Q: What does r²SCAN with a full core hole give for an O atom (neighbours Ga at 1.85 Å (which has 4 O), Zn at 2.00 Å (3 O), In at 2.05 Å (5 O), Zn at 2.42 Å (6 O); 2.78 Å from the defect) at an O vacancy (charge 0; the missing O was bonded to 1 In and 2 Zn; nearest metals Zn at 1.7 Å, Zn at 1.8 Å, In at 1.8 Å, In at 3.2 Å and Ga at 3.5 Å) in amorphous oxide with a metal composition of In:Ga:Zn = 3:1:2 (spectrum broadened by 1 eV, photon energies calibrated using the experimental ZnO peak) (remark: such values missed their lab check; a learned potential made the glass)?
A: The peak energy of the O K-edge absorption (5th of 5 peaks) is 545.2 eV.

Task: estimate the LAK with a full core hole on r²SCAN geometries result for an O atom (of a hydroxyl; neighbours Zn at 1.99 Å (which has 4 O), Zn at 2.04 Å (4 O), Zn at 2.10 Å (5 O); H at 0.966 Å; 0.97 Å from the defect) at interstitial H (charge +1; as a hydroxyl; nearest metals Zn at 2.3 Å, Zn at 2.4 Å, Zn at 2.4 Å, Zn at 2.5 Å and Zn at 2.9 Å) in amorphous In-Zn oxide (In:Zn = 1:5) (1 eV broadening, energy scale calibrated to ZnO's measured peak) (remark: such values missed their lab check; a learned potential made the glass; includes a lasting rearrangement of the glass).
Answer: peak energy of the O K-edge absorption (5th of 5 peaks) 546.4 eV

Task: estimate the LAK with a full core hole on r²SCAN geometries result for an O atom (neighbours Zn at 1.99 Å (which has 3 O), Zn at 2.01 Å (4 O), In at 2.14 Å (5 O), In at 2.19 Å (6 O); 3.48 Å from the defect) at an O vacancy (charge +2; the missing O was bonded to 2 In and 1 Zn; nearest metals In at 2.1 Å, Zn at 2.2 Å, In at 2.3 Å, Zn at 2.6 Å and Zn at 3.2 Å) in amorphous In-Zn oxide (In:Zn = 1:2) (1 eV broadening, energy scale calibrated to ZnO's measured peak) (remark: such values missed their lab check; a learned potential made the glass).
Answer: peak energy of the O K-edge absorption (5th of 5 peaks) 545.1 eV

Task: estimate the r²SCAN with a full core hole result for an O atom (neighbours Zn at 1.88 Å (which has 3 O), Zn at 1.95 Å (5 O), Zn at 2.03 Å (4 O), In at 2.18 Å (5 O)) in amorphous In-Ga-Zn oxide (In:Ga:Zn = 5:1:6) (defect-free, quenched sample 5, 1 eV broadening, energy scale calibrated to ZnO's measured peak) (remark: such values missed their lab check; a learned potential made the glass).
Answer: peak energy of the O K-edge absorption (5th of 5 peaks) 545.2 eV